Computed values

According to r2SCAN, the (11-20) surface plane of YMnC2 (yttrium manganese carbide) (No. 194) (film 6.7 angstroms in thickness) has a density of states within about 0.2 eV of the Fermi level of 0.287 states/eV per atom, a spin polarisation near the Fermi level of -27.51 % and a largest spin moment on one atom of 2.904 μB.

At the HSE06+D3(BJ) level, a neutral vanadium-on-Zr antisite defect (4-fold site) in Zr2VS4Te2 (No. 8) (27 atoms per supercell) shows a density of states within about 0.4 eV of the Fermi level of 0.200 states/eV per atom, a spin polarisation near the Fermi level of 27.22 %, a net spin moment of the cell of 6.017 μB and a largest spin moment on one atom of 1.733 μB.

At the r2SCAN level, the (100) surface plane of intermetallic PtAu3 (No. 139) (film 8.2 angstroms in thickness) shows a density of states within about 0.2 eV of the Fermi level of 0.334 states/eV per atom.

At the TASK level, As at the Se position (As(Se)) (3-fold site) in GaSeS (No. 1) (doped with 8.33% arsenic) shows a calculated widest gap near the Fermi level of 1.460 eV and a calculated gap between filled and empty levels of 0.000 eV.

According to HSE06, the (001) surface plane of intermetallic Ti3Rh (No. 63) (film 17.5 angstroms in thickness) has a calculated band gap of 0.00 eV.

At the LDA level, a neutral Al-on-Co antisite defect (Al(Co)) (next to 12 Co) in intermetallic Co7Al (No. 225) (32 atoms per supercell) shows a density of states within about 0.4 eV of the Fermi level of 1.529 states/eV per atom, a spin polarisation near the Fermi level of -43.88 % and a largest spin moment on one atom of 1.377 μB.

At the PBEsol+SOC level, Sc at the Fe position (Sc(Fe)) in tetragonal FeSi2 (doped with 25% scandium) shows a density of states within about 0.4 eV of the Fermi level of 0.614 states/eV per atom, a net spin moment of the cell of 3.573 μB, a largest spin moment on one atom of 1.003 μB and a largest orbital moment on one atom, in size of 0.011 μB.

At the HSE06 level, P at the Se position (P(Se)) (next to 1 Ti and 2 W) in W2TiMoSe8 (tungsten titanium molybdenum selenide) (No. 25) (1 in every 16 substituted) (remark: doubtful: the average over energy may be far from the value at the Fermi level itself, and can even change the other way) shows a density of states within about 0.4 eV of the Fermi level of 0.210 states/eV per atom.

At the HSE06 level, HfTaN (hafnium tantalum nitride) (No. 129) shows a volume of 14.1 Å³ per atom.

At the MACE-MPA-0 (machine-learned potential) level, the (100) surface plane of In2SnTeO8 (No. 65) (film 10.0 angstroms in thickness) shows a surface energy of 1.34 J/m².

According to BEEF-vdW, a neutral vacant Si site (Va(Si)) (8-fold site) in Zr5Si4 (zirconium silicide) (No. 193) (36-atom host supercell, Si-rich regime) (remark: doubtful: it includes the strain energy of another functional's geometry) has a formation energy of 1.02 eV.

According to PET-OMat-S (machine-learned potential), intermetallic Hf3TaMn2Au18 (No. 107) has a highest zone-centre vibration of the computed cell of 138.4 cm⁻¹ and an energy of mixing from Hf2MnAu9 and Ta2MnAu9 in the P4/mmm structure of -1.225 meV/atom.

According to HSE06, the (110) surface of Ca3Mg4Sc (P4/mmm) (13.4 Å film) has a work function of 3.25 eV.

According to LDA, intermetallic RhPt3 (No. 221) has a calculated band gap of 0.00 eV.

According to r2SCAN, a 2D sheet of Nb2RhS6 (niobium rhodium sulfide) has a work function of 6.15 eV.

At the MS0 level, a neutral Mo-on-Ta antisite defect (Mo(Ta)) in a sheet of TaMoSe4 (tantalum molybdenum selenide) (36 atoms per supercell) shows a work function of 5.57 eV.